Simulation summary

tetragonal InNZn (P4/nmm) by AM05 → computed VBM–CBM gap 0.00 eV
In7GaP7As (Pm), neutral In vacancy (site 4 of 7), 32-atom cell by r²SCAN → mean outward displacement of first-shell atoms from the defect site -0.087 Å, maximum host-atom displacement Δr_max 0.401 Å
orthorhombic MnPd₅ (Amm2), point defect V_Pd⁰ (site 3 of 3), Pd-rich limit, 36-atom supercell by PBEsol → formation energy E_f 1.57 eV
BaMnO3 (R3m), neutral O vacancy (site 1 of 3), 30-atom cell by r²SCAN → mean outward displacement of first-shell atoms from the defect site 0.108 Å, maximum host-atom displacement Δr_max 0.211 Å
tetragonal As₄Pd₄Zr₃ (I4̄2m) by HSE06 → computed VBM–CBM gap 0.77 eV
rhombohedral Pd₂PtSe₃Te₃ (R3), free-standing 2D crystal, 4 ML by LDA (remark: doubtful) → work function φ 4.75 eV
Ti3TaNb3C7 (R3m) by r²SCAN → ΔEf -0.88 eV atom⁻¹
HfZrNb2Si2 (I4mm), Ge substituting for Si (next to 4 Hf, 4 Nb and 1 Zr), 1 in 10 by r²SCAN → D(E) averaged from about 0.4 eV below to about 0.4 eV above EF 0.465 states/eV per atom
orthorhombic BGa₂N₃ (Imm2), (100) surface, 5.9-Å-thick slab by HSE12s → ionization potential (IP) 6.25 eV
tetragonal Co₂PdPt (P4/mmm) by PBEsol → D(E) averaged from about 0.4 eV below to about 0.4 eV above EF 1.196 states/eV per atom, spin polarization near the Fermi level -64.41 %, maximum local spin moment 1.921 μ_B
tetragonal Al₃Ba₂In₅ (P4̄m2) by LDA → D(E) averaged from about 0.4 eV below to about 0.4 eV above EF 0.306 states/eV per atom
hexagonal BiIn (P6̄m2), (112̄0) surface, 8.6-Å-thick slab by optPBE-vdW (remark: doubtful) → D(E) averaged from about 0.2 eV below to about 0.2 eV above EF 0.547 states/eV per atom
T2-B₂SiTa₅, point defect Si_B⁰, calculated in a cell of 32 atoms by r²SCAN → mean outward displacement of first-shell atoms from the defect site 0.069 Å, maximum host-atom displacement Δr_max 0.093 Å
rhombohedral SiTi₅ (R32), (101̄0) surface, 7.2-Å-thick slab by r²SCAN → E_surf 2.17 J/m²
triclinic Pt₂Se₈SnTi (P1̄), point defect Cl_Se (site 4 of 4), sublattice concentration 1/16 by LDA (remark: doubtful: it includes the strain energy of another functional's geometry) → ΔE_sub -1.10 eV
hexagonal GeInN₂Zr₄ (P6̄m2), (112̄0) surface, 8.1-Å-thick slab by HSE06 → computed VBM–CBM gap 0.00 eV